1. a-InGaZnO4, O atom (bonded to 1 Ga and 3 Zn; to 1 Ga and 2 Zn without the defect; 3.57 Å from the defect) at an O vacancy holding one H (charge +1; as H on metal; the missing O was bonded to 1 In, 1 Ga and 2 Zn; nearest metals Ga at 1.9 Å, In at 2.3 Å, Zn at 2.6 Å, Zn at 3.1 Å and In at 3.6 Å): LAK on r2SCAN geometries (remark: such values missed their lab check; a learned potential made the glass; includes a lasting rearrangement of the glass) quadrupole coupling C_Q of ¹⁷O 2.85 MHz